{"compound": "CaY3H8", "space_group": "Pm-3m", "method": "r²SCAN", "mean atomic volume [Å^3/atom]": 12.0}
{"compound": "MgPtTe", "space_group": "F-43m", "method": "r2SCAN+rVV10", "modulus of rigidity (G) [GPa]": 30, "tensile modulus [GPa]": 82}
{"compound": "Ca11Sb10", "space_group": "I4/mmm", "system": "spin-unpolarized", "method": "r2SCAN+rVV10", "mean atomic volume [Å^3/atom]": 29.4}
{"compound": "Co2NiPd", "space_group": "P4/mmm", "method": "r²SCAN", "crystallographic density D_x [g/cm³]": 9.87, "cohesive energy of the solid [eV atom⁻¹]": 4.51, "N(E_F) [per eV per atom]": 0.691}